DFT results

CBr3F [Pnma], at 6 GPa by rVV10 (remark: doubtful) -> electron effective mass m* 1.05 m0
LaAuO2 [Pnnm], +0.5% biaxial strain in the (010) plane by optB88-vdW -> electron effective mass m* 0.45 m0